DFT results

rupture of the Si–N linkage upon OH⁻ attack on Si(NH2)3–NHSi(OH)3 (a molecular model of silicon nitride) in aqueous media, 3 additional explicit water molecules, 1 M etchant, associative mechanism; ωB97M-V/SMD//B3LYP-D4 (remark: this method missed its lab check); electronic energy of the reactant complex relative to the isolated reactants: -86.4 kJ/mol; ΔE_el(separated reactants → TS1, Si–O formation + H transfer): -30.7 kJ/mol; electronic energy of INT1 (adduct) relative to the isolated reactants: -53.8 kJ/mol; electronic energy of the transition state involving 2 hydrogen transfers (TS2) referenced to the infinitely separated reactants: -45.9 kJ/mol; ΔE_elec of INT2 (adduct) vs. separated reactants: -100.4 kJ/mol; electronic energy of TS3 (2 H transfers) relative to the separated reactants: -57.6 kJ/mol
the aqueous cleavage of the Si-N bond of Si(NH2)3-NHBH2 (a cluster model of SiBN) by water, 3 further explicit waters, in pure water, associative path; ωB97M-V/SMD//B3LYP-D4 (remark: this method missed its lab check); electronic energy of the reactant complex relative to the isolated reactants: -35.3 kJ/mol; electronic energy of transition state 1 (silicon–oxygen bond formation) referenced to the infinitely separated reactants: 31.4 kJ/mol; electronic energy of INT1 (adduct) relative to the isolated reactants: -68.8 kJ/mol; electronic energy of the second transition state relative to the separated reactants (Si-O forms and H transfer): 12.4 kJ/mol; ΔE_elec of INT2 (adduct) vs. separated reactants: -83.1 kJ/mol; ΔE_el(TS3, Si–N cleavage + H transfer) vs. separated reactants: 1.6 kJ/mol
the aqueous cleavage of the Si-N bond of Si(OH)2-NH in the ring Si(OH)2NH(SiH2NH)2 (a cluster model of silicon nitride) by acid hydrolysis with H3O⁺, 3 further explicit waters, etchant at 1 mol/L, associative path; ωB97M-V/SMD//B3LYP-D4 (remark: this method missed its lab check); electronic energy of the reactant complex relative to the isolated reactants: -59.7 kJ/mol; electronic energy of transition state 1 (silicon–oxygen bond formation) referenced to the infinitely separated reactants: -45.8 kJ/mol; electronic energy of INT1 (adduct) relative to the isolated reactants: -61.8 kJ/mol; electronic energy of the transition state involving 2 hydrogen transfers (TS2) referenced to the infinitely separated reactants: -41.2 kJ/mol; ΔE_elec of INT2 (adduct) vs. separated reactants: -43.3 kJ/mol; ΔE_el of the Si–N bond-breaking transition state TS3 vs. separated reactants: -42.8 kJ/mol
aqueous oxidation of the Si-Si bond of Si(BH3⁻)(SiH3)(OH)-SiH3 (a cluster model of silicon with boron) by HO2⁻, stepwise oxidative pathway, 1 M etchant, 3 added explicit waters; ωB97M-V/SMD//B3LYP-D4 (remark: this method missed its lab check; continuum solvation is poor at so high a charge); electronic energy of the reactant complex relative to the isolated reactants: -44.7 kJ/mol; electronic energy of transition state 1 (silicon–oxygen bond formation) referenced to the infinitely separated reactants: -28.3 kJ/mol; electronic energy of the intermediate relative to the separated reactants (with the bond whole): -31.6 kJ/mol; electronic energy of the second transition state relative to the separated reactants (Si-O forms, Si-Si breaks and O-O breaks): 0.6 kJ/mol; electronic energy ΔE of the product complex referenced to the free reactants: -567.2 kJ/mol
Si-Si bond cleavage in SiH(SiH3)F-SiH3 (a cluster model of silicon) by OH⁻ in aqueous solution, 3 additional explicit water molecules, 1 M etchant, associative mechanism; ωB97M-V/SMD//B3LYP-D4 (remark: this method missed its lab check); electronic energy of the reactant complex relative to the isolated reactants: -29.1 kJ/mol; TS1 electronic energy relative to infinitely separated reactants (Si-O bond forming, 2 H transfers): -27.9 kJ/mol; electronic energy of INT1 (adduct) relative to the isolated reactants: -92.9 kJ/mol; ΔE_el(TS2, Si–Si cleavage) vs. separated reactants: -67.1 kJ/mol; electronic energy of the post-cleavage intermediate Int2 (new ligand on the central atom) relative to the separated-reactant asymptote: -65.8 kJ/mol; electronic energy of the third saddle point (H transfer) relative to the separated-reactant limit: -57.0 kJ/mol
the aqueous cleavage of the Si-Si bond of SiH(GeH3)(SiH3)-SiH3 (a cluster model of SiGe) by OH⁻, 3 further explicit waters, etchant at 1 mol/L, associative path; ωB97M-V/SMD//B3LYP-D4 (remark: this method missed its lab check); electronic energy of the reactant complex relative to the isolated reactants: -22.0 kJ/mol; electronic energy of transition state 1 (silicon–oxygen bond formation) referenced to the infinitely separated reactants: -16.9 kJ/mol; electronic energy of INT1 (adduct) relative to the isolated reactants: -41.4 kJ/mol; ΔE_el(TS2, Si–Si cleavage) vs. separated reactants: -3.5 kJ/mol; electronic energy of the post-cleavage intermediate Int2 (new ligand on the central atom) relative to the separated-reactant asymptote: -16.1 kJ/mol; electronic energy of the third saddle point (H transfer) relative to the separated-reactant limit: -7.2 kJ/mol
Ga-Sb bond oxidation in an aqueous medium with H2O2 as the oxidizing agent (GaSb represented by a Ga(OH)2(H2O)-SbH2 cluster), stepwise oxidative pathway, 1 M etchant, 3 added explicit waters; ωB97M-V/SMD//B3LYP-D4 (remark: this method missed its lab check; includes the metal's uptake of water; the metal may hold too few waters); electronic energy of the reactant complex relative to the isolated reactants: -66.9 kJ/mol; ΔE_el(separated reactants → TS1, Ga–O formation + H transfer): -2.6 kJ/mol; ΔE_el of the intermediate vs. separated reactants (scissile bond intact, new non-aqua ligand on the metal): -63.1 kJ/mol; electronic energy ΔE of the product complex referenced to the free reactants: -407.6 kJ/mol
Si–N bond-breaking reaction of Si(OH)3-NHSiH3 (a cluster representing silicon nitride) with HF and HCl in water, microsolvated by 3 additional H2O, c(preassociated etchant) = 1 mol/L, associative path; ωB97M-V/SMD//B3LYP-D4 (remark: this method missed its lab check); electronic energy of the reactant complex relative to the isolated reactants: -61.6 kJ/mol; ΔE_el(separated reactants → TS1, Si–F formation + H transfer): -53.3 kJ/mol; ΔE_elec of the intermediate (adduct) vs. separated reactants: -116.0 kJ/mol; electronic energy ΔE of the second TS (rupture of the Si–N bond) measured from the separated reactants: -89.8 kJ/mol; electronic energy ΔE of the product complex referenced to the free reactants: -150.2 kJ/mol
Si–N bond cleavage in Si(NH2)3-NHBH2 (a cluster model of SiBN) by HF together with H3O⁺ in aqueous solution, microsolvated by 3 additional H2O, c(preassociated etchant) = 1 mol/L, associative path; ωB97M-V/SMD//B3LYP-D4 (remark: this method missed its lab check); electronic energy of the reactant complex relative to the isolated reactants: -98.6 kJ/mol; electronic energy of transition state 1 (silicon–oxygen bond formation) referenced to the infinitely separated reactants: -91.9 kJ/mol; electronic energy of INT1 (adduct) relative to the isolated reactants: -130.8 kJ/mol; electronic energy of the hydrogen-transfer transition state (TS2) referenced to the infinitely separated reactants: -126.5 kJ/mol; ΔE_elec of INT2 (adduct) vs. separated reactants: -176.7 kJ/mol; electronic energy of TS3 (2 H transfers) relative to the separated reactants: -158.9 kJ/mol
aqueous cleavage of the Zn-O bond of Zn(OH)(H2O)2-OZn(OH)(H2O)2 (a cluster model of an oxide of In, Ga, Zn or Sn, such as IGZO or ITO) by two HF, pathway with the new ligand coordinating to the metal first, 3 additional explicit waters, preformed etchant complex at 1 mol/L; ωB97M-V/SMD//B3LYP-D4 (remark: this method missed its lab check; includes the metal's uptake of water; the metal may hold too few waters; forms with a further bridge, which can be much lower, were left out); electronic energy of the reactant complex relative to the isolated reactants: -139.1 kJ/mol; electronic energy of transition state 1 (zinc–fluorine bond formation) referenced to the infinitely separated reactants: -135.0 kJ/mol; electronic energy of intermediate I1 (bond retained, non-aqua ligand newly attached to the metal) measured from the separated-reactant limit: -149.6 kJ/mol; electronic energy of the hydrogen-transfer transition state (TS2) referenced to the infinitely separated reactants: -118.5 kJ/mol; relative electronic energy of intermediate 2 with the bond uncleaved and a new ligand other than water at the metal center (separated reactants = 0): -126.3 kJ/mol; ΔE_el of the Zn–O bond-breaking transition state TS3 vs. separated reactants: -123.0 kJ/mol
aqueous Ti(OH)2F-OTi(OH)3 + H3PO4 reaction (Ti–O cleavage, TiO2 cluster model), pathway with the entering group first bound to the metal, at 1 M etchant with 3 more explicit waters; ωB97M-V/SMD//B3LYP-D4 (remark: this method missed its lab check; includes the metal's uptake of water; the metal may hold too few waters; forms with a further bridge, which can be much lower, were left out); electronic energy of the reactant complex relative to the isolated reactants: -72.0 kJ/mol; electronic energy of transition state 1 (titanium–oxygen bond formation) referenced to the infinitely separated reactants: -63.2 kJ/mol; electronic energy of intermediate I1 (bond retained, non-aqua ligand newly attached to the metal) measured from the separated-reactant limit: -104.1 kJ/mol; electronic energy of the hydrogen-transfer transition state (TS2) referenced to the infinitely separated reactants: -69.4 kJ/mol; relative electronic energy of intermediate 2 with the bond uncleaved and a new ligand other than water at the metal center (separated reactants = 0): -92.9 kJ/mol; electronic energy ΔE of the product complex referenced to the free reactants: -56.8 kJ/mol
Ge–H bond cleavage in the germanium cluster model GeH2(GeH3)-H by OH⁻ in aqueous solution, reactants plus 3 explicit H2O, etchant conc. 1 M, direct non-adduct route; ωB97M-V/SMD//B3LYP-D4 (remark: this method missed its lab check); electronic energy of the reactant complex relative to the isolated reactants: -19.3 kJ/mol; E_el(INT, bond broken, new group on the center) − E_el(separated reactants): 59.1 kJ/mol; electronic energy of the hydrogen-transfer transition state (TS2) referenced to the infinitely separated reactants: 71.2 kJ/mol; electronic energy ΔE of the product complex referenced to the free reactants: -7.8 kJ/mol